First-principles data

We ran hybrid DFT (HSE06) on K4UO5 (space group I4/m) and found that its theoretical band gap is 4.25 eV.

When LaAg(CO3)2 (space group C2/c) is calculated with r2SCAN+rVV10, the elongation of the equilibrium shape is 1.38, the flatness of the equilibrium shape is 1.04, the share of the equilibrium shape on its main form of face is 44 %, the mean surface energy of the equilibrium shape is 0.59 J/m², the formation energy of a 5 nm particle is -1.896 eV per atom and the sphericity of the equilibrium shape is 0.87.

We ran DFT (r2SCAN) on the TaVW(203) surface (space group P4/nmm) and found that its surface energy is 2.95 J/m².

We ran PBE0 on Ti2Si2O7 (space group C2/m) and found that its volume is 11.0 Å³ per atom.

When the (100) surface of NbTe3 (space group P21/m) is calculated with r2SCAN+rVV10, the work function is 4.72 eV.

When the Zr4AlN2(023) surface (space group Cmcm) is calculated with r2SCAN+rVV10, the surface energy is 2.12 J/m².

When the Hg3Cd8WTe12(10-1) surface (space group P1) is calculated with r2SCAN+rVV10, the surface energy is 0.32 J/m².

When NbPt2Zn (space group I4/mmm) is calculated with DFT (r2SCAN), the formation energy is -0.59 eV per atom.

We ran hybrid DFT (HSE06) on Lu2ZrO5 (space group Cmcm) and found that its volume is 15.0 Å³ per atom.

We ran r2SCAN+rVV10 on Rb8Na (space group I4/mmm) and found that its energy of the cheapest swap of two unlike atoms is 0.43 eV.

When HfZrN2 (space group R-3m) (compare: structure) is calculated with LDA against the same structure relaxed again, the energy in LDA above the lower structure in its try's report is 25 meV per atom.

When the BaPbSi2O6(010) surface (space group Cmcm) is calculated with DFT (r2SCAN), the ionization potential is 4.58 eV.

When Hg3(BO3)(PO4) (space group Pna21) is calculated with DFT (r2SCAN), the electronic permittivity by r2SCAN is 4.06.

When Hg2Cd2ZnTe5 (space group I-4m2) is calculated with G₀W₀@r2SCAN (with r2SCAN's spin-orbit coupling added), the theoretical least direct gap by G0W0 with spin-orbit coupling is 0.64 eV and the theoretical excess of the least direct gap over the band gap by G0W0 with spin-orbit coupling is 0.00 eV.

When Sr15RhGe16O48 (space group Fmm2) is calculated with r2SCANh, the volume is 10.9 Å³ per atom.

We ran r2SCAN+rVV10 on Ba2SrUO6 (space group P21/c) and found that its shear modulus is 41 GPa and its Young's modulus is 109 GPa.

When Pt9Ag17Cd (space group R3m) (NSP calculation) is calculated with DFT (r2SCAN), the density is 13.89 g/cm³, the cohesive energy is 3.81 eV/atom and the states at Fermi level is 0.365 per eV per atom.

When Nb3SeS3 (space group P21/m) is calculated with r2SCAN+rVV10, the volume is 19.7 Å³ per atom.

When Ni7Ge4 (space group Imm2) is calculated with DFT (r2SCAN), the formation energy is -0.24 eV per atom.

When the CeCoGa(31-1) surface (space group C2/m) (NSP calculation) is calculated with DFT (r2SCAN), the work function is 3.28 eV.

When the La2Pd5Cu5(103) surface (space group Pmmm) is calculated with DFT (r2SCAN), the surface energy is 1.50 J/m².

We ran DFT (r2SCAN) on FeRh3Sb8 (space group P2/m) and found that its mean energy of a set of vacancies is 2.11 eV.

When Ag24NbP7Se32 (space group Cm) is calculated with r2SCANh, the volume is 24.8 Å³ per atom.

When Ba2CdTeO6 (space group Fm-3m) is calculated with r2SCAN+rVV10, the net magnetic moment is 0.00 μB per atom.

We ran DFT (r2SCAN) on the ZrPd2Cu(110) surface (space group I4/mmm) and found that its work function is 3.97 eV.

When the Zn8MoTe7O32(10-1) surface (space group C2) is calculated with DFT (r2SCAN), the surface energy is 0.97 J/m².

We ran DFT (r2SCAN) on CoGaAl (space group Pnma) and found that its shear modulus is 69 GPa and its Young's modulus is 172 GPa.

When the MgHg2Se2S(010) surface (space group Cmc21) is calculated with r2SCAN+rVV10, the surface energy is 0.40 J/m².

When the 12R-Ba4CeMn3O12(01-12) surface is calculated with the study of adsorption in HSE06 (starting from r2SCAN's structures), the adsorption energy of H by HSE06 is -1.53 eV.

We ran DFT (r2SCAN) on MnFeGa (space group P63/mmc) and found that its volume is 13.3 Å³ per atom.

We ran DFT (r2SCAN) on BaGd2MgO5 (space group Immm) and found that its formation energy is -3.36 eV per atom.

When ScZrN2 (space group P4/mmm) is calculated with r2SCAN, Reuss's bound at 300 K, the Reuss bulk modulus at 300 K by r2SCAN is 232.7 GPa.